formula & symmetry & case & method & remark & formation energy E$_f$ [eV] \\
\hline
Al$_3$Ga$_3$PAs$_5$ & Pmm2, no. 25 & neutral Ga vacancy (VGa) (next to 3 As and 1 P), relative to the pure elements, supercell of 24 atoms & WC & doubtful: it includes the strain energy of another functional's geometry & 3.44 \\
Sn$_2$VTiS$_8$ & C2/m, no. 12 & neutral Sn self-interstitial (Sn$_{\mathrm{i}}$), relative to the pure elements, supercell of 24 atoms & HSE06 hybrid DFT & doubtful: it includes the strain energy of another functional's geometry & -1.23 \\
Ga$_6$InAs$_7$ & R3m, no. 160 & neutral As vacancy (VAs) (site 6 of 7), relative to the pure elements, supercell of 42 atoms & r2SCAN+D3(BJ) & doubtful & 3.58 \\
SnZr$_4$C$_2$Sb & P$\bar{6}$m2, no. 187 & neutral Zr vacancy (VZr) (site 1 of 2), relative to the pure elements, supercell of 32 atoms & HSE06 hybrid DFT & doubtful: it includes the strain energy of another functional's geometry & 4.22 \\
Ga$_2$NiPd$_3$La$_2$ & P3m1, no. 156 & neutral Pd self-interstitial (Pd$_{\mathrm{i}}$), relative to the pure elements, supercell of 32 atoms & HSE06 hybrid DFT & doubtful: it includes the strain energy of another functional's geometry & -0.55 \\
Ga$_{12}$Mg & Im$\bar{3}$, no. 204 & neutral H interstitial defect (H$_{\mathrm{i}}$), Mg-rich environment, 26 atoms per supercell & DFT (PBEsol) & - & 0.70 \\
In4GaAl2As7 & P1 & neutral As vacancy (site 3 of 7), 28-atom cell, from the pure elements & DFT-LDA & doubtful: it includes the strain energy of another functional's geometry & 3.46 \\
Pd$_9$ZrCa$_2$ & P4/mmm, no. 123 & neutral Ca vacancy (VCa), relative to the pure elements, supercell of 24 atoms & HSE06 hybrid DFT & doubtful: it includes the strain energy of another functional's geometry & 4.18 \\